DFT results

When the C center in Al16Ga32N48 at +0.1% lattice strain is calculated with HSE (32% exact exchange), the energy above the strain-free binary end members is 8 meV per cation.
When S incorporated into Al45In3N48 is calculated with HSE (32% exact exchange), the energy above the strain-free binary end members is 39 meV per cation.